DFT results

Within r2SCAN with half a core hole, an O atom (of a hydroxyl; neighbours In at 2.10 Å (which has 4 O), In at 2.29 Å (6 O), In at 2.38 Å (6 O); H at 1.002 Å; 1.0 Å from the defect) at interstitial H (charge +1; as a hydroxyl; nearest metals In at 2.5 Å, In at 2.7 Å, In at 2.8 Å, In at 2.8 Å and In at 2.9 Å) in amorphous In-Zn-O with In:Zn = 5:1 (remark: such values missed their lab check; a learned potential made the glass) is found to have a shift of the onset of the O K-edge absorption (relative to the same atom without the defect) of 2.02 eV and a shift of the centroid of the O K-edge absorption (relative to the same atom without the defect) of 1.43 eV. Within rev-vdW-DF2, Mo((CH3)3CN)2Cl2 adsorbed on Mo(110) precovered with 6.8 Cl per nm² (lateral cell area: 1.75 nm²) (remark: a ligand has nearly left the adsorbed molecule) is found to have a longest Mo-Cl bond length within the adsorbate of 2.96 Å. The complex formed by aluminum at the silicon position and zirconium at the silicon position (Al_Si–Zr_Si) in α-quartz SiO₂ [P3₂21] (most stable configuration of each charge state) was studied in DD-r2SCAN (remark: the supercell may bias an open shell's anisotropy; not checked against measurements), where its slope of the formation energy with tensile biaxial strain in the (001) plane (charge 0) equals -120 meV/%, its slope of the formation energy with tensile strain under uniaxial stress along [100] (charge 0, minimum over orientations) equals -92 meV/% and its slope of the formation energy with tensile strain under uniaxial stress along [100] (charge 0, maximum over orientations) equals -6 meV/%. Within GGA-PBEsol, a 5-atom niobium nucleus on the clean MgO(100) surface (most stable configuration found, no reaction with the surface) (remark: the same calculation in r2SCAN+rVV10 missed its lab check) is found to have a binding energy per atom against isolated adatoms (positive if bound) of 3.38 eV, an energy to detach one atom as an isolated adatom of 3.80 eV, an energy per atom relative to the bulk metal of 2.59 eV and an energy to split into adsorbed clusters of 3 and 2 atoms of 4.47 eV. Within r²SCAN, wurtzite ZnO doped with Sn (2.08% of cation sites), charge-compensated by cation vacancies (2.08% of cation sites) (fully relaxed, single Zn₄₆SnO₄₈ SQS) (remark: not checked against measurements) is found to have a longitudinal sound speed along c at open circuit of 6.14 km/s. A Ga atom (bonded to 5 O; 2.41 Å from the defect) at interstitial H (charge +1; as a hydroxyl; nearest metals Ga at 2.4 Å, Ga at 2.4 Å, Ga at 2.4 Å, In at 2.8 Å and In at 2.9 Å) in amorphous In-Ga-O with In:Ga = 2:1 was studied in HSE06 on r2SCAN geometries (remark: such values missed their lab check; a learned potential made the glass; the sign means little, as η is near 1), where its quadrupole coupling C_Q of ⁷¹Ga equals -11.3 MHz. Pt on Al's site in α-Al2O3 [R-3c] (charge -3, Pt relaxed off the site, no free-carrier scattering, 1e20 defects/cm³) was studied in r2SCAN + T-matrix and Boltzmann transport (remark: this method missed its lab check on dopants that give free carriers; the defect's scattering is probably a little low), where its mean phonon-defect scattering rate from the force-constant change alone (2 THz) equals 8.1 ns⁻¹, its mean phonon-defect scattering rate from the force-constant change alone (3 THz) equals 52 ns⁻¹, its mean phonon-defect scattering rate from the force-constant change alone (4 THz) equals 220 ns⁻¹, its mean phonon-defect scattering rate from the force-constant change alone (6 THz) equals 380 ns⁻¹, its mean phonon-defect scattering rate from the force-constant change alone (8 THz) equals 300 ns⁻¹ and its mean phonon-defect scattering rate from the force-constant change alone (12 THz) equals 300 ns⁻¹. The band of the symmetric Hf-N stretch of N bonded to two C and Hf (mixed with the rock of CH3 bonded to N; symmetric N-C stretch of CH3 bonded to N; one mode per cell) at the reacting site after the step O-H* + Hf(NMe2)4 → O-Hf(NMe2)3* + HNMe2 on Si0.5Ge0.5(100), with OH on each dimer's Si and H on its Ge, on alternate sides of the row (1.2 nm² cell) was studied in GGA-PBEsol (remark: one random arrangement of the alloy; the product may have lower forms), where its mean length of the stretching bonds equals 2.024 Å.